Formula	Space group	Case	Method	Remark	Result
Sc2In2AlN5 (1 0 0) surface	C2/m, no. 12	film 4.6 angstroms in thickness	r²SCAN	-	surface energy per unit area 2.61 J/m²
LaSi2NbO8 (1 0 0) surface	I-4m2, no. 119	film 10.3 angstroms in thickness	PBEsol	-	mean nearest-neighbour (NN) spacing 1.736 Å; extent of the slab's atomic coordinates along the surface normal 9.231 Å; shortest interatomic contact 1.598 Å
rutile hafnium dioxide (0 0 1) surface	-	film 11.2 angstroms in thickness	PBEsol	-	mean nearest-neighbour (NN) spacing 2.001 Å; extent of the slab's atomic coordinates along the surface normal 9.601 Å; shortest interatomic contact 1.928 Å
In2Ga2AlP5	Cm, no. 8	Mg atom occupying an In lattice site (Mg_In) (site 1 of 2), 1 out of 6	PBEsol	-	a 6.830 Å; unit cell dimension b 3.952 Å; unit-cell parameter c 16.52 Å; mean distance between the dopant and its 4 nearest neighbours 2.467 Å; lattice volume change on a per-atom basis -0.622 %
Si2GeC	I2_12_12_1, no. 24	-	SCAN	-	computed energy gap 1.03 eV
CaZn2P2 (11-20) surface	P-3m1, no. 164	film 8.0 angstroms in thickness	PBEsol	-	computed energy gap 1.23 eV
Ta2Se3S2	C2/m, no. 12	-	vdW-DF-cx	doubtful: the cell and its end members may not have kept one structure	ΔH_mix relative to Ta2S5 (C2/m) and Ta2Se5 (C2/m) 0.839 meV/atom
WSiC2	P3m1, no. 156	-	PBE	-	volume per atom 11.8 A^3/atom